| Crystal | Space group | Case | Theory | Remark | Result |
|---|---|---|---|---|---|
| Nb2CSe2 | R-3m, No. 166 | -2% equibiaxial strain in (0001) | r2SCAN+D3(BJ) | doubtful: the average over energy may be far from the value at the Fermi level itself, and can even change the other way | electronic density of states near the Fermi level (within about 0.2 eV) 0.198 states/eV per atom |
| SnCu3CdMg | P63mc, No. 186 | cell parameters taken from MgCdCu3Ga | PBEsol | - | electronic density of states near the Fermi level (within about 0.4 eV) 0.239 states/eV per atom |